Calculations on the (110) surface of AuCuSi in F-43m (4.0 Å film) with r²SCAN yield a surface energy of 0.9 J/m².

Calculations on a (1 0 0)-oriented TaW surface in P-1, No. 2 (10.5 Å film) with GGA-PBEsol yield a surface energy of 3.4 J/m².

Calculations on a (0 1 0)-oriented Ce2Ni2Sn surface in Immm, No. 71 (8.6 Å film) with r²SCAN (remark: doubtful: it includes the strain energy of another functional's geometry) yield a surface energy of 1.0 J/m².

With r²SCAN, we obtain for a (1 1 0)-oriented ScTiPd2 surface in P4/mmm, No. 123 (8.9 Å film) a surface energy of 1.4 J/m².

With SevenNet-l3i5 (machine-learned potential), we obtain for the (10-10) surface of ZrV2 in P63/mmc (13.4 Å film) a surface energy of 1.8 J/m².

Calculations on a (0 1 0)-oriented ordered SnS0.5Te0.5 surface in Pmc21, No. 26 (4.6 Å film) with PET-OMAD-S (machine-learned potential) (remark: doubtful: the cells may differ in a second way, such as a distortion that only some of them made, so their differences needn't come from the stated change) yield a surface energy of 0.2 J/m².

With r²SCAN, we obtain for a (1 1 0)-oriented Ti2Mo2Rh surface in I4/mmm, No. 139 (6.6 Å film) a surface energy of 2.6 J/m².

With r²SCAN, we obtain for the (101) surface of Rh2NiAl3 in P4/mmm (11.2 Å film) a surface energy of 2.5 J/m².

Calculations on a (10-10)-oriented MoPt5 surface in P-62m, No. 189 (16.6 Å film) with MEAM (force field) yield a surface energy of 2.3 J/m².

Calculations on a (1 0 0)-oriented Cu2InGaSe2Te2 surface in C2, No. 5 (5.9 Å film) with HSE yield a surface energy of 0.5 J/m².

With r²SCAN+SOC, we obtain for a (1 0 0)-oriented ZrNb2VN4 surface in Imm2, No. 44 (7.4 Å film) (remark: doubtful: it includes the strain energy of another functional's geometry) a surface energy of 2.6 J/m².

Calculations on the (111) surface of Ra2Si in Fm-3m (9.3 Å film) with GGA-PBEsol yield a surface energy of 0.3 J/m².

Calculations on a (1 1 0)-oriented Pt4PdCu4 surface in I4/mmm, No. 139 (11.3 Å film) with r²SCAN+SOC (remark: doubtful: it includes the strain energy of another functional's geometry) yield a surface energy of 2.0 J/m².

Calculations on a (1 0 0)-oriented Na4GaI5 surface in C2/m, No. 12 (19.7 Å film) with r²SCAN yield a surface energy of 0.3 J/m².

Calculations on a (0 0 1)-oriented Fe2Co3Ni4 surface in C2/m, No. 12 (10.5 Å film) with r²SCAN+rVV10 yield a surface energy of 2.8 J/m².

With r²SCAN+SOC, we obtain for a (0 1 0)-oriented Sr2PdAg surface in P21/m, No. 11 (9.2 Å film) (remark: doubtful: it includes the strain energy of another functional's geometry) a surface energy of 0.7 J/m².

Calculations on the (110) surface of GdCu in Pm-3m (14.6 Å film) with WC (remark: doubtful: it includes the strain energy of another functional's geometry) yield a surface energy of 1.1 J/m².

Calculations on a (1 1 0)-oriented LaTa2Fe3 surface in P4/mmm, No. 123 (6.4 Å film) with PET-OMat-S (machine-learned potential) yield a surface energy of 1.6 J/m².

Calculations on the (11-20) surface of VPdS2 in P-6m2 (6.1 Å film) with PET-OMAD-S (machine-learned potential) yield a surface energy of 1.3 J/m².

With LDA, we obtain for the (10-10) surface of IrRh2CoAl4 in R-3m (6.0 Å film) (remark: doubtful: it includes the strain energy of another functional's geometry) a surface energy of 2.9 J/m².

With MACE-MPA-0 (machine-learned potential), we obtain for a (1 1 0)-oriented BaB6 surface in Pm-3m, No. 221 (6.0 Å film) a surface energy of 1.8 J/m².

With GGA-PBEsol, we obtain for a (11-20)-oriented Na2Li2SrP2 surface in R-3m, No. 166 (4.4 Å film) a surface energy of 0.6 J/m².

With r²SCAN, we obtain for a (11-20)-oriented ZrNb3C3 surface in R3m, No. 160 (4.7 Å film) a surface energy of 2.9 J/m².

With BEEF-vdW, we obtain for a (0 1 0)-oriented CuGaSTe surface in Cc, No. 9 (12.0 Å film) (remark: doubtful: it includes the strain energy of another functional's geometry) a surface energy of 0.3 J/m².